DFT results

Crystal & Space group & Case & Functional & Remark & Total spin magnetic moment of the cell [Bohr magnetons] & Maximum atom-resolved spin moment [Bohr magnetons] \\
\hline
In$_2$AlP$_2$Sb & Imm2, #44 & neutral Vac$_{In}$ defect (next to 4 P), supercell size: 30 atoms & AM05 & doubtful & 0.325 & 0.046 \\